Simulation summary

EtNH2 adsorbed on TiN(111), with a full layer of NH in the places of the next N (coverage 1.08 per nm², intact) was studied in rev-vdW-DF2 (remark: not checked against measurements; an idealized termination), where its adsorption energy, negative when adsorption is favourable equals -0.34 eV.

The (Vac_Mg–Hᵢ) defect complex in magnesium oxide in Fm3̄m (charge +1, spin 1, about Cs symmetry, nucleus: O with 5 Mg at 2.12 to 2.23 Å, 2.96 Å from the atom with the most spin) was studied in r²SCAN on HSE06 geometries (remark: HSE06, which gave the structure, may spread the hole too far), where its CQ(¹⁷O) equals -9.56 MHz and its N↑ − N↓ in the atom's Voronoi cell equals 0.537 electrons.

gaseous TiCpMe2 (name: (cyclopentadienyl)dimethyltitanium) was studied in ωB97M-V//ωB97X-D3(BJ), where its Ti(3d) character of the attached electron's orbital at the anion's equilibrium geometry equals 88 %, its C(2p) character of the attached electron's orbital at the anion's equilibrium geometry equals 7 % and its root-mean-square (RMS) radius of the orbital occupied by the extra electron in the geometry-optimized anion equals 1.3 Å.

Within r²SCAN+rVV10 on rescaled rev-vdW-DF2 geometries, Ir(100) with one Ir atom 3.8 Å below the surface replaced by W (remark: the same calculation in rev-vdW-DF2 missed its lab check on pure metals; the real surface reconstructs, unlike this one) is found to have a substitution energy of W for Ir relative to bulk W and bulk Ir of -0.94 eV.

Within RPBE//rev-vdW-DF2, the reaction Mo(N(CH3)2)4* → Mo(N(CH3)2)3* + N(CH3)2* on Si-terminated tetragonal MoSi2(112) precovered with 15.7 Si per nm² (1.65 nm² cell) (remark: the surface itself rearranges; an adsorbed state may be short-lived; the layer rearranges into a lower form than its reference; the barrier may be too high, as the path starts above the reactants' lowest state; the search may have missed a lower arrangement of the layer; the layer is metastable) is found to have a reverse activation barrier from the separately adsorbed products of 2.45 eV.

Within r²SCAN+rVV10//rev-vdW-DF2, the reaction RuO(OH)* → RuO2* + H* on Ru(10-11) (remark: this method puts whole depositions too far uphill) is found to have a ΔE_rxn (species adsorbed separately) of -0.42 eV.

a single Li impurity atom in densified SiO₂ glass (charge +1, mean over cells) was studied in r2SCAN (remark: the glass is a bond-switching model), where its Q_Bader(Li) at the initial minimum of the migration path equals 0.91 e, its net magnetic moment (spin) before the hop equals 0 Bohr magnetons, its minimum Li–neighbour separation at the beginning of the migration path equals 1.93 Å and its elastic strain energy of the glass network at the start of migration equals 0.52 eV.

Within r²SCAN+rVV10, the reaction O-Hf(C5H5)(NMe2)2* + H2O → O-Hf(C5H5)(NMe2)(OH)* + HNMe2 (co-reactant's ligand exchange; following O-H* + HfCp(NMe2)3 → O-Hf(C5H5)(NMe2)2* + HNMe2; the grafted Hf is bonded to two O of the surface) on hydroxylated monoclinic ZrO2(-111), with 4.5 bridging OH per nm² (1.33 nm² cell) (remark: this method missed its lab check on barriers; a higher saddle may lie on the way; the barrier may be largely the molecule's release from another site) is found to have a transition-state energy relative to the adsorbed state of 0.81 eV, a transition-state energy relative to the separated reactants of -0.43 eV, a reverse activation energy from the adsorbed products of 1.11 eV and an energetic span δE, max(Ej − Ei) with state j after state i, desorption included of 1.01 eV.